Calculated properties

At the r2SCAN+rVV10 level, Zr(NMe2)4 adsorbed on Ge(100)-(2×1), with one OH and one H on each dimer, and every OH on the same side of the row (molecular adsorbate, areal density 0.78 nm⁻²) (remark: at best metastable, as a reacted form is lower in r2SCAN+rVV10) shows a surface deformation energy of 0.16 eV, a distortion energy of the adsorbate, E_dist,ads of 0.49 eV, an adsorbate-slab interaction energy, excluding deformation energies of -1.98 eV and a non-local van der Waals contribution to the adsorption energy of -0.67 eV.

According to r2SCAN+rVV10, SiMe3(NMe2) adsorbed on GaN(10-10), with one F on each top Ga and one H on each top N (molecular adsorbate, areal density 1.01 nm⁻²) has a surface deformation energy of 0.02 eV, a distortion energy of the adsorbate, E_dist,ads of 0.02 eV, an adsorbate-slab interaction energy, excluding deformation energies of -0.76 eV and a non-local van der Waals contribution to the adsorption energy of -0.41 eV.

At the r2SCAN+rVV10 level, Pt(MeCp)Me3 adsorbed on fluorinated bixbyite In2O3(111), with 3.4 bridging F per nm² (molecular adsorbate, areal density 0.56 nm⁻²) shows a surface deformation energy of 0.11 eV, a distortion energy of the adsorbate, E_dist,ads of 0.09 eV, an adsorbate-slab interaction energy, excluding deformation energies of -1.47 eV and a non-local van der Waals contribution to the adsorption energy of -0.59 eV.

According to r2SCAN+rVV10, C5H5N/bare TaC(100) (molecular adsorbate, areal density 0.78 nm⁻²) has a surface deformation energy of 0.16 eV, a distortion energy of the adsorbate, E_dist,ads of 0.02 eV, an adsorbate-slab interaction energy, excluding deformation energies of -1.59 eV and a non-local van der Waals contribution to the adsorption energy of -0.36 eV.

According to r2SCAN+rVV10, WF₆ on the fluorinated (0001) surface of wurtzite ZnO, bridging F density 5.6 nm⁻² (molecular adsorbate, areal density 0.92 nm⁻²) (remark: the slab has an unscreened polarization field; at best metastable, as a reacted form is lower in r2SCAN+rVV10; a bond of the surface opens) has a surface deformation energy of 1.46 eV, a distortion energy of the adsorbate, E_dist,ads of 2.18 eV, an adsorbate-slab interaction energy, excluding deformation energies of -4.79 eV and a non-local van der Waals contribution to the adsorption energy of -0.35 eV.

At the r2SCAN+rVV10 level, pyridine adsorbed on fluorinated rutile GeO2(110), with 5.6 terminal F and 5.6 bridging F per nm² (coverage 0.93 per nm², intact) (remark: the gap nearly closes, so it's sensitive to the cell and method) shows a surface deformation energy of 0.01 eV, a distortion energy of the adsorbate, E_dist,ads of 0.01 eV, an adsorbate-slab interaction energy, excluding deformation energies of -0.57 eV and a non-local van der Waals contribution to the adsorption energy of -0.33 eV.

According to r2SCAN+rVV10, H2 adsorbed on 4H-SiC(0001), with one H on each top Si atom (coverage 1.02 per nm², intact) has a surface deformation energy of 0.00 eV, a distortion energy of the adsorbate, E_dist,ads of 0.00 eV, an adsorbate-slab interaction energy, excluding deformation energies of -0.02 eV, a non-local van der Waals contribution to the adsorption energy of -0.02 eV, a ΔE_ZPE on adsorption of 0.02 eV and a highest harmonic ν̃ of the adsorbate of 4414 cm-1.

According to r2SCAN+rVV10, Hf(NMe2)4 adsorbed on TiN(111), with a full layer of F in the places of the next N (molecular adsorbate, areal density 1.08 nm⁻²) (remark: an idealized termination) has a surface deformation energy of 0.01 eV, a distortion energy of the adsorbate, E_dist,ads of 0.18 eV, an adsorbate-slab interaction energy, excluding deformation energies of -0.85 eV and a non-local van der Waals contribution to the adsorption energy of -0.75 eV.